Computed values

We ran r2SCAN on a (110) slab of Sc<sub>2</sub>PtPd (about 9 Å thick, with Ru for the outermost Pd) and found that its work function is 3.9 eV.
We ran r2SCAN on a two-dimensional crystal of Cr<sub>2</sub>PdTe<sub>6</sub> (P-31m, No. 162) (1 layer) and found that its work function is 5.3 eV.
We ran r2SCAN+SOC on the (001) surface of Sr2IrN2 (I4/mmm) (6.2 Å film) and found that its work function is 1.4 eV.
When a (100) slab of HfZrTa<sub>2</sub>Si<sub>2</sub> (about 8 Å thick, with Mo for the outermost Ta) is calculated with PBEsol, the work function is 4.3 eV.
When the (11-20) surface of CaNbB4 (P6/mmm) (6.2 Å film) is calculated with HSE06, the work function is 3.6 eV.
We ran r2SCAN+SOC on the SrAg<sub>2</sub>Zn(11-20) surface (R-3m, No. 166) (4.5 Å film) and found that its work function is 3.5 eV.
We ran r2SCAN on the (10-10) surface of Hf2As (P-62m) (18.7 Å film) and found that its work function is 4.0 eV.
We ran LDA on the (100) surface of Y3Sn7 (Cmmm) (6.5 Å film) and found that its work function is 3.8 eV.
We ran r2SCAN+SOC on the PtCu<sub>3</sub>(100) surface (I4/mmm, No. 139) (5.6 Å film) and found that its work function is 4.9 eV.
When the TiAuZn<sub>2</sub>(110) surface (F-43m, No. 216) (11.0 Å film) is calculated with r2SCAN+SOC, the work function is 4.5 eV.
We ran PBEsol on the (10-10) surface of LiYbCu2P2 (P-3m1) (6.8 Å film) and found that its work function is 4.8 eV.
When the HfNiGa(10-10) surface (P-62m, No. 189) (17.6 Å film) is calculated with HSE06, the work function is 4.1 eV.